Calculated properties

Compound	Space group	Case	Theory	Remark	Fermi contact hyperfine coupling of ⁴⁵Sc [MHz]	b(⁴⁵Sc) (where A∥ = a + 2b) [MHz]
AlN (aluminium nitride)	-	Sc replacing Al paired with S replacing N, charge 0, spin 1/2, about Cs symmetry, nucleus: Sc with 4 N at 2.05 to 2.46 Å and 1 S at 2.39 Å, part of the defect and with the most spin	PBEsol on HSE06 geometries	transition-metal guests' couplings missed their lab check; the orbital term is left out, and may be large	-40.9	-20.4
monoclinic HfO2	P21/c	Sc on Hf's site next to Sn on Hf's site, charge 0, spin 1/2, about C1 symmetry, nucleus: Sc with 7 O at 2.05 to 2.34 Å, part of the defect, 2.19 Å from the atom with the most spin	r2SCAN on HSE06 geometries	transition-metal guests' couplings missed their lab check	-13.8	-0.30
4H-carborundum	P63mc, no. 186	Si-on-C antisite defect paired with Sc replacing Si, 4H polytype, charge 0, spin 1/2, on the quasi-cubic site of C and the quasi-cubic site of Si, about C3v symmetry, nucleus: Sc with 4 C at 2.07 to 2.28 Å and 4 Si at 2.53 to 2.63 Å, part of the defect, 2.53 Å from the atom with the most spin	hybrid DFT (HSE06)	transition-metal guests' couplings missed their lab check	36.9	27.6